r2SCAN meta-GGA run on PdAgN2 (space group R-3m) finished: E_f = 1.00 eV atom⁻¹